compound & symmetry & case & method & remark & result \\
\hline
Ti3GeSi5 & I4mm & - & MVS & - & density of states within about 0.2 eV of the Fermi energy 0.709 states/eV per atom \\
Au6CuAl2 & C2/m & +3.6% biaxial strain in the (001) plane & v2-sregTM & - & density of states within about 0.2 eV of the Fermi energy 0.305 states/eV per atom \\
Ta2Mo5Co & Pmmm & on the lattice of W2Mo5Co & r2SCAN & - & density of states within about 0.2 eV of the Fermi energy 0.493 states/eV per atom; spin polarisation in the vicinity of the Fermi level 3.84 %; largest local magnetic moment (spin contribution) 1.608 Bohr magnetons \\
Ti3VRh4 & I4/mmm & - & r2SCAN & - & density of states within about 0.2 eV of the Fermi energy 0.865 states/eV per atom; spin polarisation in the vicinity of the Fermi level 16.11 %; largest local magnetic moment (spin contribution) 1.897 Bohr magnetons \\
RaCrS2 & P4/nmm & +3% biaxial strain in the (001) plane & r2SCAN & - & density of states within about 0.2 eV of the Fermi energy 0.226 states/eV per atom; spin polarisation in the vicinity of the Fermi level 100 %; largest local magnetic moment (spin contribution) 3.545 Bohr magnetons; orbital moment m_orb of the most strongly magnetic element -0.022 Bohr magnetons; elastic strain energy 20.10 meV atom⁻¹; average in-plane stress (tensile positive) 3.918 GPa \\
Pt2Cu3 & I4/mmm & on the lattice of Au2Cu3 & PBEsol & - & density of states within about 0.2 eV of the Fermi energy 0.568 states/eV per atom \\
HgSnSTe & R3m & - & r2SCAN & - & density of states within about 0.2 eV of the Fermi energy 0.248 states/eV per atom \\
Zr2Ti2C3 & C2/m & +3% shear strain between [001] and [010] & LDA & - & density of states within about 0.2 eV of the Fermi energy 0.460 states/eV per atom \\
Y2CoPt3Si4 & P-4m2 & - & r2SCAN+rVV10 & - & density of states within about 0.2 eV of the Fermi energy 0.386 states/eV per atom; spin polarisation in the vicinity of the Fermi level 7.19 %; largest local magnetic moment (spin contribution) 1.139 Bohr magnetons \\
Cr5Ir & P4/mmm & at 4 GPa & SCAN+rVV10 & doubtful & density of states within about 0.2 eV of the Fermi energy 0.611 states/eV per atom; spin polarisation in the vicinity of the Fermi level 67.53 %; largest local magnetic moment (spin contribution) 2.320 Bohr magnetons \\
IrCo & Pm-3m & - & LDA & not the ground state & density of states within about 0.2 eV of the Fermi energy 2.066 states/eV per atom; average Fermi velocity 2.534 10⁵ m/s; spin polarisation in the vicinity of the Fermi level -36.39 %; largest local magnetic moment (spin contribution) 1.079 Bohr magnetons \\
Hf4BP3 & Pm-3m & at 1.5 GPa & MS1 & - & density of states within about 0.2 eV of the Fermi energy 0.337 states/eV per atom \\
SrAuAs & P-6m2 & +2.4% biaxial strain in the (0001) plane & HSE06 & - & density of states within about 0.2 eV of the Fermi energy 0.030 states/eV per atom \\
Ta8Ge & I4/mmm & - & r2SCAN+SOC & - & density of states within about 0.2 eV of the Fermi energy 0.835 states/eV per atom \\
A15 V3Sn & - & -1.2% uniaxial strain along [111] & BEEF-vdW & - & density of states within about 0.2 eV of the Fermi energy 1.634 states/eV per atom; elastic strain energy -0.129 meV atom⁻¹; axial stress under uniaxial loading (tensile positive) 0.047 GPa \\
Ta2WGe2 & P4/mbm & -3% biaxial strain in the (001) plane & r2SCAN+SOC & - & density of states within about 0.2 eV of the Fermi energy 0.497 states/eV per atom; elastic strain energy 32.34 meV atom⁻¹; average in-plane stress (tensile positive) -10.77 GPa \\